Calculated properties

With BEEF-vdW on rev-vdW-DF2 geometries, we obtain for an ordered monolayer of the thiol C12H23F3S (R-SH → RS* + ½ H2, R = 12,12,12-trifluorododecyl) on bare Cu(111) (3.64 molecules per nm², 1 per cell) (remark: this kind of calculation missed its lab check; without the metal adatoms that real thiolates bind; such changes were mostly too negative) a work function shift ΔΦ on coating of 0.44 eV.

Calculations on an ordered monolayer of the sulfonic acid C8H18O3S (R-SO3H → RSO3* + H*, R = octyl, H* on a surface anion) on bare monoclinic HfO2(001) (2.53 molecules per nm², 2 per cell) with BEEF-vdW on rev-vdW-DF2 geometries (remark: this kind of calculation missed its lab check; such changes were mostly too negative; includes a rearrangement of the surface) yield a work function shift relative to the uncoated surface, from the vacuum potential step in the absence of band bending of -1.23 eV.